At the Stillinger-Weber (force field) level, GaN (+1.5% biaxial strain in the (0001) plane, other dimensions held) shows a strain energy of 7.843 meV atom⁻¹ and a mean in-plane normal stress in the tension-positive convention of 7.122 GPa.
At the LDA level, InF3 in Pm-3m (-3.6% biaxial strain in the (001) plane) shows a strain energy of 43.43 meV atom⁻¹ and a mean in-plane normal stress in the tension-positive convention of -12.35 GPa.
At the GFN1-xTB (tight binding) level, GaAl3PAs3 in Cm (+1.6% uniaxial strain along [010], other dimensions held) shows a strain energy of 1.930 meV atom⁻¹ and a stress along the uniaxial loading direction (positive for tension) of 1.732 GPa.
According to PBEsol, GaAlSb2 in P3m1 (+1% biaxial strain in the (11-20) plane) has a strain energy of 1.889 meV atom⁻¹ and a mean in-plane normal stress in the tension-positive convention of 1.087 GPa.
According to PET-OMat-S+D3(BJ) (machine-learned potential), Ga-jadeite (NaGaSi2O6) (+0.75% uniaxial strain along [010]) has a strain energy of 0.301 meV atom⁻¹ and a stress along the uniaxial loading direction (positive for tension) of 1.183 GPa.
According to PBE, Al4PAs3 in Amm2 (-1.6% biaxial strain in the (001) plane) has a strain energy of 4.324 meV atom⁻¹ and a mean in-plane normal stress in the tension-positive convention of -1.891 GPa.
According to rigid-ion Morse (force field), wurtzite MgO (+3% shear strain between [11-20] and [1-100]) has a strain energy of 0.933 meV atom⁻¹ and a σ_shear of 0.828 GPa.
At the PBE+D3(BJ) level, InGaSe2 in P6_3mc (-1.5% biaxial strain in the (0001) plane, other dimensions held) shows a strain energy of 4.227 meV atom⁻¹ and a mean in-plane normal stress in the tension-positive convention of -1.578 GPa.
At the PET-OMat-S+D3(BJ) (machine-learned potential) level, YLaCl6 in P-6 (+2% biaxial strain in the (0001) plane) shows a strain energy of 2.216 meV atom⁻¹ and a mean in-plane normal stress in the tension-positive convention of 0.700 GPa.
According to PET-OMAD-S (machine-learned potential), La7Ni3 in P6_3mc (+4.5% shear strain between [11-20] and [0001]) has a strain energy of 0.688 meV atom⁻¹ and a σ_shear of 0.262 GPa.
According to LDA, TaO2F in P42/mmc (-2.4% biaxial strain in the (100) plane, other dimensions held) has a strain energy of 36.12 meV atom⁻¹ and a mean in-plane normal stress in the tension-positive convention of -17.77 GPa.
At the PBEsol level, a two-dimensional (2D) nanosheet of AsGaSe2Te (+4.5% biaxial strain in its plane) shows a strain energy of 28.07 meV atom⁻¹ and a mean in-plane 2D stress (positive = tensile) of 3.843 N/m.
At the MACE-MPA-0 (machine-learned potential) level, Ni2GeSi in Pmc2_1 (-3% uniaxial strain along [100]) shows a strain energy of 2.090 meV atom⁻¹ and a stress along the uniaxial loading direction (positive for tension) of -1.730 GPa.
At the PBEsol level, cubic Ag2O in Pn-3m (-1.5% biaxial strain in the (001) plane, other dimensions held) shows a strain energy of 4.855 meV atom⁻¹ and a mean in-plane normal stress in the tension-positive convention of -2.841 GPa.
At the PBEsol level, wurtzite MgTe (-1.2% biaxial strain in the (0001) plane) shows a strain energy of 1.810 meV atom⁻¹ and a mean in-plane normal stress in the tension-positive convention of -0.721 GPa.
According to CHGNet 0.3.0 (machine-learned potential), TiRuO4 in Cmmm (+3.6% shear strain between [001] and [010]) has a strain energy of 1.497 meV atom⁻¹ and a σ_shear of 1.760 GPa.